Calculated properties

triclinic CrAs2F (P-1, triclinic) was studied in r2SCAN meta-GGA, where its mean atomic volume equals 18.4 A^3/atom.
Within r2SCAN+rVV10, monoclinic PdAuTe4 (P2/m, monoclinic) is found to have an unsigned quadrupole coupling constant (QCC) of Au of 278 MHz and a highest NQR transition frequency for Au of 142 MHz.
The (001) surface of Y5Ir2O12 (C2/m) (ending in Y over 2 O, from the bulk band edges) was studied in HSE06 hybrid DFT, where its surface ionization potential (IP) equals 2.41 eV.
AuGe12Si16P3 (P1) was studied in r2SCAN meta-GGA, where its EFG tensor eigenvalue Vzz for Au equals -12.4 ×10²¹ V/m², its asymmetry parameter of the electric field gradient at Au equals 0.31, its unsigned quadrupole coupling constant (QCC) of Au equals 164 MHz and its highest NQR transition frequency for Au equals 83.3 MHz.
monoclinic rubidium indium diphosphate (P2_1/c, monoclinic) (calculated at 300 K) was studied in r2SCAN meta-GGA, where its κL along a in a single 100 nm grain equals 0.81 W/mK and its κL ∥ c (within one 100 nm grain) equals 1.1 W/mK.
P-type conduction in orthorhombic dibarium silicide (Pnma, orthorhombic) was studied in HSE06 + SOC, where its highest power factor normalised by the relaxation time at 600 K equals 20 ×10¹⁰ W/(m K² s) and its highest power factor normalised by the relaxation time at 900 K equals 31 ×10¹⁰ W/(m K² s).
monoclinic HgC4N2H4Cl2 (C2/m, monoclinic) was studied in r2SCAN+rVV10, where its rms vibrational amplitude of mercury along a single axis at T = 298 K equals 0.160 Å, its rms vibrational amplitude of carbon along a single axis at T = 298 K equals 0.170 Å, its rms vibrational amplitude of nitrogen along a single axis at T = 298 K equals 0.161 Å, its rms vibrational amplitude of hydrogen along a single axis at T = 298 K equals 0.238 Å and its rms vibrational amplitude of chlorine along a single axis at T = 298 K equals 0.174 Å.
Within r2SCAN meta-GGA, a neutral tin vacancy defect (Vac_Sn) in orthorhombic Ti3SnO8 (Immm, orthorhombic) (Sn-rich conditions) is found to have a ΔEf of 8.82 eV.